First-principles data

Calculations on Co3Pt6Ni2Pd (P-1) with EAM (force field) yield a shear modulus (Hill average) of 65.58 GPa, a Young's modulus (Hill average) of 180.1 GPa, a highest zone-centre vibration of the computed cell of 239.9 cm⁻¹, a Poisson's ratio (Hill average) of 0.373, a longitudinal speed of sound in a polycrystal of 4.435 km/s and a transverse speed of sound in a polycrystal of 1.994 km/s.
Calculations on ScZrRuPt (F-43m) with PET-OMat-S (machine-learned potential) yield a shear modulus (Hill average) of 21.75 GPa, a Young's modulus (Hill average) of 62.32 GPa, an elastic constant C11 of 158.4 GPa, an elastic constant C12 of 151.9 GPa, an elastic constant C44 of 57.93 GPa and a Poisson's ratio (Hill average) of 0.433.
With PET-OMAD-S (machine-learned potential), we obtain for Cd2ZnS2Te (P3m1) a shear modulus (Hill average) of 17.75 GPa, a Young's modulus (Hill average) of 47.96 GPa, an elastic constant C11 of 77.01 GPa, an elastic constant C12 of 39.20 GPa, an elastic constant C13 of 37.83 GPa and an elastic constant C33 of 101.6 GPa.
Calculations on Pb5GeTe6 (C2/m) with PET-MAD-S 1.6 (machine-learned potential) yield a shear modulus (Hill average) of 21.03 GPa, a Young's modulus (Hill average) of 53.45 GPa, a Poisson's ratio (Hill average) of 0.271, a longitudinal speed of sound in a polycrystal of 2.950 km/s, a transverse speed of sound in a polycrystal of 1.654 km/s and an elastic Debye temperature of 169.6 K.
With SevenNet-0 (machine-learned potential), we obtain for Mn2FeHf3Sb6 (P-31m) a shear modulus (Hill average) of 24.45 GPa, a Young's modulus (Hill average) of 65.74 GPa, a highest zone-centre vibration of the computed cell of 192.6 cm⁻¹, an energy of mixing from MnHfSb2 and FeHfSb2 in the P-3m1 structure of 23.63 meV/atom, a Poisson's ratio (Hill average) of 0.344 and a longitudinal speed of sound in a polycrystal of 3.413 km/s.
With PET-MAD-S 1.6 (machine-learned potential), we obtain for PbTiSe3 (P-1) a shear modulus (Hill average) of 13.80 GPa, a Young's modulus (Hill average) of 35.64 GPa, a highest zone-centre vibration of the computed cell of 331.2 cm⁻¹, a Poisson's ratio (Hill average) of 0.291, a longitudinal speed of sound in a polycrystal of 2.742 km/s and a transverse speed of sound in a polycrystal of 1.488 km/s.
With r2SCAN, we obtain for In3GaN4 (P-43m) a shear modulus (Hill average) of 65.92 GPa, a Young's modulus (Hill average) of 172.7 GPa, a highest zone-centre vibration of the computed cell of 611.1 cm⁻¹, an energy of mixing from GaN and InN in the F-43m structure of 32.89 meV/atom, a Poisson's ratio (Hill average) of 0.310 and a Vickers hardness (empirical estimate) of 9.953 GPa.
With PET-OMAD-S (machine-learned potential), we obtain for Nb4Ru3Al (P4/mmm) a shear modulus (Hill average) of 61.59 GPa, a Young's modulus (Hill average) of 166.8 GPa, an elastic constant C11 of 306.0 GPa, an elastic constant C12 of 119.9 GPa, an elastic constant C13 of 160.9 GPa and an elastic constant C33 of 228.2 GPa.